Computed values

Compound & Case & Theory & Remark & Result \\
\hline
amorphous SiO2 film surface with an areal OH density of 4.1/nm² & reaction O-H* + Ta(NtBu)(NMe2)3 → O-Ta(NHtBu)(NMe2)3* (Ta(NtBu)(NMe2)3 = (tert-butylimido)tris(dimethylamido)tantalum) at a full inhibitor layer of (dimethylamino)trimethylsilane (bound by SiMe3(NMe2) + H* → SiC3H9* + C2H7N; 2.8 per nm²), cell footprint 1.45 nm² & HSE06-D3(BJ)//r2SCAN+rVV10 & not checked against measurements; one patch of a glass that a learned potential made; the slab has a lower form & apparent activation energy relative to the separated reactants 1.84 eV; transition-state energy relative to the adsorbed state 2.60 eV; ΔE, separated reactants → adsorbed products 1.22 eV \\
clean Cu(111) & reaction SiH2(NEt2)2 → C8H21N2Si* + H* (by C-H scission; SiH2(NEt2)2 = bis(diethylamino)silane) at a full inhibitor layer of butanethiol (bound by BuSH → C4H9S* + ½ H2; 6.1 per nm²), less one molecule per cell,, cell footprint 1.48 nm² & rev-vdW-DF2//r2SCAN+rVV10 & not checked against measurements; an unconfirmed saddle & apparent activation energy relative to the separated reactants 1.99 eV; transition-state energy relative to the adsorbed state 2.57 eV; transition-state energy difference between the inhibited and uninhibited surfaces (inhibited − uninhibited, each at its best site) 2.21 eV \\
clean W(110) & reaction Hf(NMe2)4 → C8H23HfN4* + H* (by C-H scission; Hf(NMe2)4 = tetrakis(dimethylamido)hafnium) at a full inhibitor layer of (dimethylamino)dimethyl(octyl)silane (bound by SiMe2(nOct)(NMe2) → SiC11H26N* + CH3*; 1.3 per nm²), less one molecule per cell,, cell footprint 1.48 nm² & r2SCAN+rVV10 & not checked against measurements & apparent activation energy relative to the separated reactants -0.58 eV; transition-state energy relative to the adsorbed state 0.56 eV; transition-state energy difference between the inhibited and uninhibited surfaces (inhibited − uninhibited, each at its best site) 3.03 eV; ΔE, separated reactants → adsorbed products -3.11 eV \\
amorphous HfO2 film surface with an areal OH density of 6.7/nm² & reaction O-H* + Hf(MeCp)2Me(OMe) → O-Hf(MeCp)2(OMe)* + CH4 (Hf(MeCp)2Me(OMe) = methoxo(methyl)bis(methylcyclopentadienyl)hafnium) at a full inhibitor layer of ethanol (bound by EtOH + OH* → C2H5O* + H2O; 5.9 per nm²), less one molecule per cell,, cell footprint 1.19 nm² & r2SCAN+rVV10 & not checked against measurements; a spectator ligand has slipped on or left its metal; one patch of a glass that a learned potential made & apparent activation energy relative to the separated reactants 1.60 eV; transition-state energy relative to the adsorbed state 2.56 eV; transition-state energy difference between the inhibited and uninhibited surfaces (inhibited − uninhibited, each at its best site) 2.23 eV; ΔE, separated reactants → adsorbed products -0.27 eV; reaction energy to the fully separated products, referenced to the separated reactants -0.33 eV \\
bare (100) face of TiN & reaction Mo(CO)6 → Mo(CO)5* + CO* at a full inhibitor layer of benzotriazole (bound by benzotriazole → C6H4N3* + ½ H2; 5.0 per nm²), less one molecule per cell,, cell footprint 1.78 nm² & r2SCAN+rVV10 & not checked against measurements; a higher saddle may lie on the way & apparent activation energy relative to the separated reactants 3.09 eV; transition-state energy relative to the adsorbed state 3.48 eV; transition-state energy difference between the inhibited and uninhibited surfaces (inhibited − uninhibited, each at its best site) 4.18 eV \\
clean Ru(0001) & reaction [C4H10O3Si]H* + Hf(NMe2)4 → [C4H10O3Si]Hf(NMe2)3* + HNMe2 (Hf(NMe2)4 = tetrakis(dimethylamido)hafnium) at a full inhibitor layer of butyltrihydroxysilane (bound by Si(nBu)(OH)3 → SiC4H11O3* + ½ H2; 5.1 per nm²), less one molecule per cell,, cell footprint 1.57 nm² & rev-vdW-DF2//r2SCAN+rVV10 & not checked against measurements; the reference layer relaxed to a lower form & apparent activation energy relative to the separated reactants 0.49 eV; transition-state energy relative to the adsorbed state 1.02 eV \\
distorted bare cubic TaN(100) surface & reaction Hf(NMe2)4 → C8H23HfN4* + H* (by C-H scission, with the H going to the surface's N; Hf(NMe2)4 = tetrakis(dimethylamido)hafnium), cell footprint 1.54 nm² & optB88-vdW//r2SCAN+rVV10 & r2SCAN+rVV10 missed its lab check on barriers; its electronic state is in doubt; the ideal slab's distortion is peculiar to this cell & apparent activation energy relative to the separated reactants -2.38 eV \\
amorphous Si3N4 surface with 4.3 NH2 nm⁻² and 4.3 NH nm⁻² & reaction N-H* + Hf(NMe2)4 → N-Hf(NMe2)3* + HNMe2 (Hf(NMe2)4 = tetrakis(dimethylamido)hafnium) at a full inhibitor layer of benzoic acid (bound by PhCOOH + NH2* → C7H5O2* + NH3; 4.3 per nm²), cell footprint 1.16 nm² & HSE06-D3(BJ)//r2SCAN+rVV10 & not checked against measurements; from a constrained structure, not a true saddle; its edge-sharing tetrahedra may be unusually reactive; one patch of a glass that a learned potential made; the slab has a lower form & apparent activation energy relative to the separated reactants 7.76 eV; transition-state energy relative to the adsorbed state 8.56 eV; transition-state energy difference between the inhibited and uninhibited surfaces (inhibited − uninhibited, each at its best site) 8.69 eV \\
clean Mo(110) & reaction MoF6 → MoF4* + F* + F* at a full inhibitor layer of butanethiol (bound by BuSH → C4H9S* + ½ H2; 5.9 per nm²), less one molecule per cell,, cell footprint 1.54 nm² & rev-vdW-DF2//r2SCAN+rVV10 & not checked against measurements; from a constrained structure, not a true saddle; the inhibitors move aside, over an unknown barrier & apparent activation energy relative to the separated reactants -2.10 eV \\
amorphous Al2O3 with 7.2 OH per nm² & reaction O-H* + InCp → O-In* + CpH (InCp = (cyclopentadienyl)indium) at a full inhibitor layer of (dimethylamino)trimethylsilane (bound by SiMe3(NMe2) + H* → SiC3H9* + C2H7N; 2.7 per nm²), less one molecule per cell,, 1.11 nm² cell & optB88-vdW//r2SCAN+rVV10 & not checked against measurements; one patch of a glass that a learned potential made; the slab has a lower form & apparent activation energy relative to the separated reactants -0.30 eV; transition-state energy relative to the adsorbed state 0.74 eV; transition-state energy difference between the inhibited and uninhibited surfaces (inhibited − uninhibited, each at its best site) -0.02 eV; ΔE, separated reactants → adsorbed products -1.45 eV; reaction energy to the fully separated products, referenced to the separated reactants -0.72 eV \\
bare Pt(111) & reaction Hf(NMe2)4 → C8H23HfN4* + H* (by C-H scission; Hf(NMe2)4 = tetrakis(dimethylamido)hafnium) at a full inhibitor layer of butylphosphonic acid (bound by BuPO3H2 → PC4H10O3* + ½ H2; 4.8 per nm²), less one molecule per cell,, 1.67 nm² cell & r2SCAN+rVV10 & not checked against measurements; the reference layer relaxed to a lower form & apparent activation energy relative to the separated reactants 0.51 eV; transition-state energy relative to the adsorbed state 1.86 eV; transition-state energy difference between the inhibited and uninhibited surfaces (inhibited − uninhibited, each at its best site) 4.03 eV \\